Simulation summary

formula  system  functional  remark  result
Al on Zn's site with added H near the interface of amorphous Al2O3 on amorphous InGaZn4O7  0.1 Å into the amorphous InGaZn4O7 from interface 1  r2SCAN  one site in one model; a metastable level in HSE06; the glass itself may hold the carrier; the passivant doesn't stay bonded at the defect; the same calculation in HSE06 missed its lab check  (+1/0) charge transition level above the a-InGaZn$_4$O$_7$ VBM 0.55 eV
an O vacancy with added H near the interface of amorphous HfO2 on amorphous InGaZn4O7  0.1 Å into the amorphous InGaZn4O7 from interface 2  HSE06  one site in one model; one charge is only metastable; the glass itself may hold the carrier; the passivant doesn't stay bonded at the defect; includes a wider rearrangement of the stack; its depth differs with its charge; this method missed its lab check  (+3/+1) charge transition level above the a-InGaZn$_4$O$_7$ VBM 2.93 eV